AlAsCl$_6$ [P$\bar{3}$, No. 147] / HSE06 / calculated min. direct gap 5.10 eV
silver aluminum selenide AgAlSe$_2$ [P$\bar{4}$m2, No. 115] / HSE06 / calculated min. direct gap 1.81 eV; vs lab value: AgAlSe2 (chalcopyrite, I-42d): band gap = 2.55 eV